First-principles data

Tl2MgCl3F (Immm) by r²SCAN+rVV10 => field gradient Vzz (F) 6.34 ×10²¹ V/m², field gradient's asymmetry (F) 0.12